{"compound": "ordered Cs1.5K0.5S", "space_group": "No. 115", "method": "DFT (PBEsol)", "cell volume per atom [Å³/atom]": 40.8}